## full-Heusler Ni<sub>2</sub>TiSn, (100)-oriented surface, outermost layer a half layer of Ni, subsurface TiSn
r²SCAN results
WF: 4.4 eV

## TbRhIn (P-62m), (10-10)-oriented surface, outermost layer Tb, subsurface Rh
r²SCAN results
WF: 3.3 eV

## Y<sub>2</sub>CuGa<sub>2</sub> (C2/m), (001)-oriented surface, outermost layer Y, subsurface Cu
r²SCAN results
WF: 3.2 eV

## Ba<sub>2</sub>PtZn<sub>3</sub> (Fmmm), (010)-oriented surface, outermost layer BaZn<sub>2</sub>, subsurface BaPtZn
r²SCAN results
WF: 2.9 eV

## Ba<sub>2</sub>IrCuAl<sub>4</sub> (Amm2), (001)-oriented surface, outermost layer Ba, subsurface 2 Al and Ir
r²SCAN results
WF: 1.6 eV

## Sr<sub>2</sub>Rh<sub>3</sub>IrSb<sub>4</sub> (P-4m2), (101)-oriented surface, outermost layer RhSb, subsurface RhSb and RhSb
r²SCAN results
WF: 4.7 eV

## EuAu<sub>2</sub>Si<sub>2</sub> (I4/mmm), (101)-oriented surface, outermost layer a half layer of Eu, subsurface Au
r²SCAN results
WF: 3.1 eV

## CaCu<sub>4</sub>Al<sub>8</sub> (I4/mmm), (110)-oriented surface, outermost layer 2 Al, subsurface 2 Al and 2 Cu
r²SCAN results
WF: 4.4 eV

## TiFePt2 (I4/mmm), (001) surface, ending in TiFe over 2 Pt
r²SCAN results
WF: 4.3 eV

## La<sub>2</sub>Au<sub>4</sub>Zn<sub>3</sub>Al (P-4m2), (001)-oriented surface, outermost layer a half layer of Au, subsurface Zn
r²SCAN results
WF: 4.2 eV

## cubic CeAu2In (100) (Fm-3m), outermost layer CeIn, subsurface 2 Au
r²SCAN results
WF: 3.1 eV

## tetragonal CuMg7O8 (101) (P4/mmm), outermost layer CuMgO2, subsurface Mg2O2
r²SCAN results
WF: 4.5 eV

## MnFe<sub>5</sub> (Amm2), (100)-oriented surface, outermost layer 3 Fe, subsurface MnFe<sub>2</sub>
r²SCAN results
WF: 4.9 eV

## Au<sub>4</sub>In (C2/m), (001)-oriented surface, outermost layer a half layer of In, subsurface Au
r²SCAN results
WF: 4.6 eV

## NaCl-type dysprosium monoselenide, (111)-oriented surface, outermost layer a half layer of Se, subsurface Dy
r²SCAN results
WF: 4.3 eV

## NiAs-type manganese monoantimonide (P6<sub>3</sub>/mmc), (10-12)-oriented surface, outermost layer Sb, subsurface 2 Mn
r²SCAN results
WF: 4.4 eV

## UPdSn (P63/mmc), (0001) surface, ending in PdSn over U
r²SCAN results
WF: 4.6 eV

## epsilon-diiron nitride, (11-21)-oriented surface, outermost layer 3 Fe, subsurface 2 N
r²SCAN results
WF: 4.4 eV

## Zr<sub>3</sub>C<sub>2</sub>O (C2/m), (001)-oriented surface, outermost layer a half layer of CO<sub>2</sub>, subsurface 3 Zr
r²SCAN results
WF: 4.5 eV

## Heusler MgNi2In (Fm-3m), (110) surface, ending in MgNi2In over MgNi2In
r²SCAN results
WF: 4.3 eV

## V6PtGa (Pm-3), (100) surface, ending in V over V2Pt
r²SCAN results
WF: 3.9 eV

## FeGa (R-3m), (10-11)-oriented surface, outermost layer Fe, subsurface Fe<sub>2</sub>Ga
r²SCAN results
WF: 4.1 eV

## γ′-Fe<sub>3</sub>PtN, (100)-oriented surface, outermost layer FePt, subsurface Fe<sub>2</sub>N
r²SCAN results
WF: 4.8 eV

## ZrNbCo<sub>2</sub> (P2<sub>1</sub>/m), (100)-oriented surface, outermost layer ZrNb, subsurface 2 Co
r²SCAN results
WF: 3.9 eV

## HfAu<sub>2</sub> (I4/mmm), (001)-oriented surface, outermost layer Au, subsurface Hf
r²SCAN results
WF: 5.3 eV

## MgCo6AsP3 (Amm2), (001) surface, ending in 2 Co over P
r²SCAN results
WF: 4.6 eV

## Sc2NiIrAl4 (Amm2), (100) surface, ending in Al over ScNi
r²SCAN results
WF: 4.2 eV

## Y<sub>5</sub>Sb<sub>4</sub>S (I4/m), (100)-oriented surface, outermost layer YS, subsurface YSb
r²SCAN+rVV10 results
WF: 2.8 eV

## Cu3Au-type ScIr<sub>3</sub>, (111)-oriented surface, outermost layer ScIr<sub>3</sub>, subsurface ScIr<sub>3</sub>
r²SCAN results
WF: 4.5 eV

## beta-WB (Cmcm), (111) surface, ending in B over W
r²SCAN results
WF: 4.8 eV

## RuRhGa2 (Fm-3m), (111) surface, ending in Ga over Ru
r²SCAN results
WF: 4.8 eV

## Ca2Pd2Ge (Fdd2), (010) surface, ending in Ca over 2 Pd
r²SCAN results
WF: 2.6 eV